Computed values

Q: What does DFT (PBEsol) give for tantalum atoms randomly occupying ruthenium lattice sites in Ru in P63/mmc, no. 194 (12.0 for every 100 atomic sites of the perfect crystal)?
A: The shortest Ta–Ta distance is 2.75 Å, the closest Ta···Ru contact is 2.55 Å and the shortest Ru–Ru distance is 2.57 Å.